Sc2OsIr [Fm-3m] by isotropic Eliashberg theory in PBEsol -> superconducting transition temperature from isotropic Eliashberg theory 0.0 K
Li5Pt [P6/mmm] by r²SCAN -> mean atomic volume 15 Å³ per atom
LiBeGe [P4/nmm] by r²SCAN+rVV10 -> magnetic moment per atom 0.0 μ_B/atom
LiBaBr3 [Cmcm] by r²SCAN -> volumetric mass density 4.36 g/cm3, formation energy with respect to competing phases 24 meV/atom, cohesive energy 3.72 eV per atom
HfRhGa [P-62m] by r²SCAN -> formation energy -0.9 eV per atom
Mg2MnSbN [P4/mmm] by r²SCAN -> mh* along the heaviest direction 0.71 mₑ, splitting between the top two valence bands at the VBM 0.52 eV, closest approach in energy of the next band to the lowest conduction band in the vicinity of the CBM 0.36 eV, minimum energy spacing between the highest and second-highest valence bands near the band edge 0.44 eV
CaMgTi2O6 [R3], wavelength: 1064 by at 1064 nm, r²SCAN carried to HSE06's gap by Miller's rule -> highest phase-matchable effective SHG coefficient at 1064 nm 4.47 pm/V, phase-matched figure of merit d_eff²/n³ at 1064 nm 2.09 pm²/V², powder SHG coefficient at 1064 nm 8.67 pm/V, max. d_SHG (all polarizations parallel, λ = 1064 nm) 16.00 pm/V
LiNbPd2 [Fm-3m] by r²SCAN -> volumetric mass density 8.54 g/cm3, formation energy with respect to competing phases 151 meV/atom, cohesive energy 4.28 eV per atom, density of states at the Fermi energy 0.86 per eV per atom